| Compound | Case | Method | Remark | ¹⁷O quadrupolar coupling constant C_Q [MHz] | EFG asymmetry parameter η |
|---|---|---|---|---|---|
| amorphous InGaZnO4 of low density (5.53 g/cm³) | O atom (bonded to 1 In, 2 Ga and 1 Zn; to 1 In and 2 Ga without the defect; 3.09 Å from the defect) at interstitial H (charge -1; as a hydroxyl; nearest metals Ga at 2.4 Å, In at 2.8 Å, In at 2.8 Å, Ga at 2.9 Å and Zn at 2.9 Å) | r2SCAN | such values missed their lab check; a learned potential made the glass; it may ionize in a larger cell; metals trap two of the electrons, and in HSE06 such forms are almost never as stable as charge +1; includes a lasting rearrangement of the glass | -3.29 | 0.62 |